First-principles data

compound & symmetry & system & theory & remark & result \\
\hline
(101) surface of α-cristobalite SiO2 with an areal chlorine density of 4.9 nm⁻² & - & reaction Cl* + aniline → NHPh* + HCl, 10 Pa gas pressure, 1.63 nm² cell & transition-state theory on HSE06-D3(BJ)//r2SCAN+rVV10 & not checked against measurements & k_B T² d ln k_des/dT for the gaseous product at 250 °C 0.23 eV; lg(k_des/s⁻¹) for gaseous product desorption, T = 250 °C 12.8 \\
amorphous phase of InGaZnO4 (270 K/ps quench) & - & In atom (bonded to 4 O; 3.42 Å from the defect) at interstitial H (charge +1; as a hydroxyl; nearest metals Zn at 2.4 Å, Zn at 2.5 Å, Ga at 2.6 Å, In at 2.8 Å and Zn at 2.8 Å) & DFT (r2SCAN) & not checked against measurements; a learned potential made the glass; includes a lasting rearrangement of the glass; without the cell's charged background, about 0.2 eV higher per unit of positive charge; with the core hole its sign may differ & initial-state In 1s binding energy relative to the average for indium in the defect-free film 0.00 eV; initial-state chemical shift of the In 1s XPS binding energy from the same atom's defect-free value -0.13 eV \\
the gas-phase dissociative ionization e⁻ + OsH → Os + H⁺ + 2 e⁻ & - & - & ωB97M-V//ωB97X-D3(BJ) & not checked against measurements & thermochemical threshold E_th(0 K) 16.04 eV \\
AlN (aluminum nitride) & - & native N interstitial, charge +1, spin 1, about Cs symmetry, nucleus: N with 4 Al at 1.84 to 1.91 Å, 2.78 Å from the atom with the most spin, mean of 6 alike & hybrid DFT (HSE06) & - & smallest-magnitude principal value of the ¹⁴N hyperfine tensor 1.81 MHz; ¹⁴N HFC principal value A_ii (second largest in magnitude) 1.85 MHz; ¹⁴N hyperfine A-tensor eigenvalue with the largest absolute value 4.46 MHz; core-polarization contribution to the ¹⁴N isotropic hyperfine coupling constant -0.71 MHz \\
vacancy-compensated Sc-doped Pca2₁ Hf0.5Zr0.5O2, Sc on 6.25% of cation sites and vacancies on 1.56% of O sites & - & (111) film, in-plane biaxial strain +1%, a single quasi-random Hf15Zr15Sc2O63 configuration & DFT (r2SCAN) & not checked against measurements & mean static dielectric constant at fixed strain 24.7; out-of-plane static relative permittivity of the film, strain-clamped 23.5; average high-frequency dielectric constant ε_∞ 4.82; κ along the long axis a (static, fixed strain) 20.9; strain-clamped static dielectric constant ε_bb 26.2; static relative permittivity ε_r along the polar c-axis at constant strain 26.9 \\
reactant complex of the gas-phase protolysis Rh(acac)(cod) + HCl → Rh(cod)Cl + Hacac & - & singlet; Hacac: acetylacetone (enol), acac: acetylacetonate, cod: 1,5-cyclooctadiene & PBE0-D3(BJ)//ωB97X-D3(BJ) & not checked against measurements & enthalpy relative to the separated reactants at 298 K -33.6 kJ/mol \\
gas-phase oxidative addition MoCp2 + CH4 → MoH(CH3)Cp2 & - & - & transition-state theory with Eckart tunneling on PW6B95-D3(BJ)//ωB97X-D3(BJ) & the same calculation in ωB97M-V missed its lab check on rates; needs a change of spin, so may be far slower; may be far slower at low pressure & log10(k_∞/cm³ molecule⁻¹ s⁻¹) at 100 °C on the singlet surface -22.2; log10(k_∞/cm³ molecule⁻¹ s⁻¹) at 200 °C on the singlet surface -20.5; log10(k_∞/cm³ molecule⁻¹ s⁻¹) at 300 °C on the singlet surface -19.3; log10(k_∞/cm³ molecule⁻¹ s⁻¹) at 400 °C on the singlet surface -18.4 \\
single Ru adatom at an A step (with a square microfacet), with Ag in every third site of its edge, of Ru(0001) & - & - & transition-state theory on r2SCAN+rVV10 with PBEsol's prefactor & this method missed its lab check on barriers; the adatom is metastable, as it's lower once it enters or rearranges the surface; the program warned about an electronic state; the slab's magnetism may be an artefact; the added element's arrangement is assumed; the prefactor is assumed, and may be tenfold off & rate constant k(25 °C) per path for descent of the step by the exchange mechanism 730000 s⁻¹; rate constant k(100 °C) per path for descent of the step by the exchange mechanism 1.6e+07 s⁻¹; rate constant k(250 °C) per path for descent of the step by the exchange mechanism 5.3e+08 s⁻¹; rate constant k(400 °C) per path for descent of the step by the exchange mechanism 3.7e+09 s⁻¹ \\
O + V system (two neutral atoms in free space) & - & lowest electronic state found, classical scattering, repulsive part of the potential, vs. center-of-mass energy & scalar-relativistic ωB97M-V & not checked against measurements & momentum-transfer cross section at 100 eV 1.95 Å²; momentum-transfer cross section at 300 eV 1.18 Å²; momentum-transfer cross section at 1000 eV 0.576 Å²; momentum-transfer cross section at 3000 eV 0.238 Å² \\
amorphous HfO2 with 6.7 OH/nm² & - & reaction C3H9OSi* + H* → C3H10OSi at a full inhibitor layer of chlorotrimethylsilane (bound by SiMe3Cl + H* → SiC3H9* + HCl; 2.5 per nm²), in-plane cell area 1.19 nm² & ωB97M-V//r2SCAN+rVV10 & r2SCAN+rVV10 missed its lab check on layers' densities and losses; one patch of a glass that a learned potential made & barrier height 0.88 eV; energy of reaction to the adsorbed products 0.82 eV; ΔE_r (gaseous product desorbed) 2.36 eV; desorption energy of the gaseous by-product 1.54 eV \\
dissociation of adsorbed SiH(CH3)2 into adsorbed Si(CH3)2 and H on W(110) & - & - & harmonic transition-state theory on RPBE//rev-vdW-DF2 & - & log10(k_f/s⁻¹) at 200 °C 11.9; log10(k_f/s⁻¹) at 300 °C 12.1; log10(k_f/s⁻¹) at 400 °C 12.3; log10 k_b (s⁻¹ per site, unit coverages) at 300 °C 10.2 \\
gaseous CoF4⁺ & - & septet, cation of: cobalt tetrafluoride & B2GP-PLYP-D3(BJ)//ωB97X-D3(BJ) & the quintet is spin-contaminated, so the true gap may differ much; a ground state's spin is unsure & E_elec(S=2) − E_elec(S=3) -0.93 eV \\
the aqueous oxidation of the Si-Ge bond of Si(GeH3)(OH)2-GeH3 (a cluster model of SiGe) by H2O2 with HF & - & 3 further explicit waters, etchant at 1 mol/L, its parts already together, multistep oxidation & ωB97M-V/SMD//B3LYP-D4 & this method missed its lab check & Gibbs free energy of the reactant complex relative to the separated reactants at 25 °C 13.2 kJ/mol; ΔG(separated reactants → TS1) for Si-O formation with 3 H transfers at 25 °C 79.9 kJ/mol; G_rel of the intermediate (adduct, 25 °C, separated reactants as reference) 50.3 kJ/mol; free energy of the second transition state (formation of the Ge-O bond, cleavage of the Si-Ge and O-O bonds and hydrogen transfer) with respect to the isolated reactants at 25 °C 92.1 kJ/mol; ΔG(separated reactants → product complex) at 25 °C -461.2 kJ/mol \\
dissociation of adsorbed CNH2 into adsorbed CNH and H on Mo(111) & - & - & r2SCAN+rVV10//rev-vdW-DF2 & the same calculation in rev-vdW-DF2 missed its lab check & intrinsic activation energy of the surface step, from the adsorbed reactant 0.97 eV \\
gaseous Mo(CO)(PH3)⁺ & - & sextet, cation of: carbonyl(phosphine)molybdenum & B2GP-PLYP-D3(BJ)//ωB97X-D3(BJ) & - & electronic energy gap (quartet minus sextet) 0.32 eV \\
orthorhombic YMoC2 & #62 & r2SCAN-relaxed structure, b < a < c & PBEsol + Boltzmann transport with a constant mean free path & not checked against measurements & transverse ordinary magnetoresistance Δρ/ρ_0 (three-axis mean, B × mean free path = 100 T·nm) 2.3 %; transverse ordinary magnetoresistance Δρ/ρ_0 (three-axis mean, B × mean free path = 1000 T·nm) 66 %; longitudinal orbital MR (three-axis average, field × mean free path = 100 T nm) 0.94 %; longitudinal orbital MR (three-axis average, field × mean free path = 1000 T nm) 21 % \\
gaseous GaH3(SMe2) & - & name: (dimethyl sulfide)trihydridogallium & PBE0-D3(BJ)//ωB97X-D3(BJ) & not checked against measurements & ionization energy without geometry relaxation 9.57 eV \\
Fe + Nb system (two neutral atoms in free space) & - & most stable electronic state found, E = 0 for the dissociated atoms & scalar-relativistic MP2 & not checked against measurements & pair interaction energy at an interatomic distance of 0.7 Å 524.7 eV; pair interaction energy at an interatomic distance of 0.8 Å 286.5 eV; pair interaction energy at an interatomic distance of 0.9 Å 160.3 eV; pair interaction energy at an interatomic distance of 1 Å 90.19 eV \\
gas-phase dissociative electron attachment e⁻ + SnCl3(OMe) → SnCl2(OMe) + Cl⁻ & - & - & PBE0-D3(BJ)//ωB97X-D3(BJ) & not checked against measurements & thermochemical threshold E_th(0 K) -0.02 eV \\
2-atom Ta cluster on the clean buckled-dimer Si(100)-p(2×2) surface & - & best structure from the search, no reaction with the substrate & HSE06+D3(BJ)//r2SCAN+rVV10 & the same calculation in r2SCAN+rVV10 missed its lab check; may include a change of the surface itself; rests on an intact structure that is metastable against reacting with the surface; the program warned about an electronic state & E_b/n relative to isolated adatoms (positive = attractive) -0.08 eV; E_detach (one atom to an isolated adatom) -0.16 eV; binding energy per atom relative to free atoms (positive = bound) 6.48 eV \\
thermal ALD of CoSi2 on Si-terminated CoSi2(111) from Co(iPr-dad)2, then SiCl4, then H2 & - & doses: 10 Pa for 2 s then 100 Pa for 10 s then 100 Pa for 10 s, with 5 s purges, iPr-dad: 1,4-diisopropyl-1,4-diazabutadiene & a mean-field microkinetic model on optB88-vdW//rev-vdW-DF2 (worse than guessing on published processes) & this model missed its lab check; growth from the precursor alone may be false; the model has no sink for the precursor's carbon, so any that stays limits growth; no growth of CoSi2, with solid Si3N4 favoured; that may be false, as this functional puts deposition too far uphill; not yet steady & net areal density of Co atoms added per cycle at 300 °C 0.015 atoms/nm²; net areal density of Si atoms added per cycle at 300 °C 0.010 atoms/nm² \\
cubic Cu (copper) & #225 & Al-O pair (Al on Cu's site and interstitial O), pair at 1.73 Å in a cell of 108 lattice sites, no bridging host atoms, 3 Cu in the first shell of O & DFT (r2SCAN) & - & shortest O-Cu interatomic distance 1.88 Å \\
elementary step *SiOC(CF3)(CHC(CF3)(O)) → *hfac + *Si over Ir(111) & - & hfac: hexafluoroacetylacetonate & RPBE//rev-vdW-DF2 & - & intrinsic activation energy of the surface step, from the adsorbed reactant 0.59 eV \\
vacancy-compensated Fe-doped Pca2₁ HfO2, Fe on 6.25% of cation sites and vacancies on 1.56% of O sites & - & stress-free, Hf30Fe2O63 SQS supercell, one configuration & DFT (r2SCAN) & - & mean static dielectric constant at fixed strain 22.7; κ along the long axis a (static, fixed strain) 19.4; strain-clamped static dielectric constant ε_bb 24.0; static relative permittivity ε_r along the polar c-axis at constant strain 24.6 \\